First-principles data

RuNi2Si4 (R-3m, no. 166) by r²SCAN => density ρ 5.898 g/cc, avg. NN distance rNN 2.329 angstrom, lattice parameter along the a axis 3.579 angstrom, unit cell dimension c 25.19 angstrom, Ru-site bond length averaged over the 8 nearest neighbours 2.516 angstrom
Fe3Co2Pd (P-3m1, no. 164) by r²SCAN => density ρ 8.794 g/cc, avg. NN distance rNN 2.453 angstrom, lattice parameter along the a axis 4.102 angstrom, unit cell dimension c 5.076 angstrom, Pd-site bond length averaged over the 8 nearest neighbours 2.559 angstrom